With MACE-MPA-0 (machine-learned potential), we obtain for trigonal CdSiBi2 (P3m1) a Voigt–Reuss–Hill shear modulus of 2.11 GPa, a Hill Young's modulus EH of 6.18 GPa, a c11 of 29.86 GPa, a c12 of 28.31 GPa, a c13 of 27.72 GPa and a c33 of 44.73 GPa. With MACE-MPA-0+D3(BJ) (machine-learned potential), we obtain for monoclinic Al8P7As (Cm) a Voigt–Reuss–Hill shear modulus of 42.87 GPa, a Hill Young's modulus EH of 112.7 GPa, a νH of 0.315, a Vickers hardness predicted by an empirical model of 6.473 GPa, a longitudinal wave speed cL in a polycrystal of 7.842 km/s and a transverse acoustic velocity vT in polycrystalline form of 4.076 km/s. With PET-OMat-S (machine-learned potential), we obtain for PdNiSi4 (R-3m) a Voigt–Reuss–Hill shear modulus of 32.10 GPa, a Hill Young's modulus EH of 89.10 GPa, a c11 of 184.8 GPa, a c12 of 113.6 GPa, a c13 of 104.1 GPa and a c33 of 178.3 GPa. With MACE-MPA-0 (machine-learned potential), we obtain for trigonal MgCu3O4 (P3m1) a Voigt–Reuss–Hill shear modulus of 21.59 GPa, a Hill Young's modulus EH of 61.29 GPa, a c11 of 168.7 GPa, a c12 of 130.8 GPa, a c13 of 100.2 GPa and a c33 of 153.8 GPa.